Simulation summary

## NiPS₃ (#148), neutral S vacancy, S-rich
r²SCAN+rVV10 results
formation energy before relaxation: 1.96 eV
Δμ_tot: 0.0 μB

## Ru₄LaB₄ (#86), neutral Ru vacancy, Ru-rich
r2SCAN meta-GGA results
formation energy before relaxation: 3.16 eV
Δμ_tot: 0.0 μB

## antiperovskite RhMn₃N, neutral Rh vacancy, Rh-rich
r2SCAN meta-GGA results
formation energy before relaxation: 2.01 eV
Δμ_tot: 0.7 μB

## ullmannite-type IrBiS, neutral Ir vacancy, Ir-rich
r2SCAN meta-GGA results
formation energy before relaxation: 2.36 eV

## InPdY (#189), neutral Pd vacancy, site 1a at 0 0 0, Pd-rich
r2SCAN meta-GGA results
formation energy before relaxation: 1.80 eV
Δμ_tot: 0.0 μB

## PdLa (#63), neutral Pd vacancy, Pd-rich
r2SCAN meta-GGA results
formation energy before relaxation: 2.03 eV
Δμ_tot: 0.0 μB

## C14 Al₂Hf, neutral Hf vacancy, Hf-rich
r2SCAN meta-GGA results
formation energy before relaxation: 3.18 eV

## wurtzite-derived BeSiN₂, neutral Si vacancy, Si-rich
r2SCAN meta-GGA results
formation energy before relaxation: 11.81 eV
Δμ_tot: 0.0 μB

## MnBi₂Te₄ (#166), neutral Te vacancy, site 6c at 0 0 0.13, Te-rich
r²SCAN+rVV10 results
formation energy before relaxation: 1.94 eV
Δμ_tot: 0.0 μB

## orthorhombic CuGeO₃ (#51), neutral O vacancy, site 4j at 0.08 0.5 0.22, O-rich
r²SCAN+rVV10 results
formation energy before relaxation: 4.09 eV
Δμ_tot: 0.0 μB

## ErZn11Al (C2/m), neutral Al vacancy, Al-rich
r2SCAN meta-GGA results
formation energy before relaxation: 0.89 eV

## Ru₂YGe₂ (#139), neutral Y vacancy, Y-rich
r2SCAN meta-GGA results
formation energy before relaxation: 4.82 eV
Δμ_tot: 0.0 μB